* TaWGe4 [P4/mmm]: DFT-PBEsol energy of formation -0.16 eV per atom
* ordered Zr0.25Ti0.75N [No. 65]: DFT-PBE density of states within about 0.2 eV of the Fermi level 0.424 states/eV per atom
* hexagonal La2O2S, (0001) plane strained biaxially by +2.4%, remaining dimensions unchanged: PBE+D3(BJ) calculated band gap 3.04 eV
* TiAl3-type TaGa3, at the lattice parameters of TaAl3: WC density of states within about 0.2 eV of the Fermi level 0.216 states/eV per atom
* Ca2NCl [No. 166]: vdW-DF2 (remark: without LO-TO splitting) top optical phonon 422 cm⁻¹
* In4P3As [P-43m]: DFT (LDA) energy of formation -0.21 eV per atom
* Ca3MgS4 [No. 221]: PET-MAD-S 1.6 (machine-learned potential) volume 22.0 Å³ per atom
* NaMgGe [No. 129]: DFT-PBEsol (remark: doubtful: the cell is unstable against strain in DFT) elastic constant C11 14.83 GPa, elastic constant C12 44.44 GPa, elastic constant C13 23.91 GPa, elastic constant C33 48.90 GPa, elastic constant C44 15.57 GPa